First-principles data

## SnCdSTe (Pmn21)
SCAN results
density of states within about 0.2 eV of the Fermi energy: 0.058 states/eV per atom

## TiSn2Se6 (R-3, #148), -0.5% biaxial strain in the (0001) plane
LDA results
density of states within about 0.2 eV of the Fermi energy: 0.482 states/eV per atom
ΔE vs. the undeformed cell: 0.372 meV/atom
average in-plane normal stress (+ tensile, − compressive): -0.492 GPa

## Ni6As2P (P-6)
PBE results
density of states within about 0.2 eV of the Fermi energy: 0.652 states/eV per atom

## Sn5Sb (Cm, #8), +1.12% shear strain between [010] and [100]
PBE results
density of states within about 0.2 eV of the Fermi energy: 0.517 states/eV per atom
ΔE vs. the undeformed cell: 0.244 meV/atom
shear stress: 0.218 GPa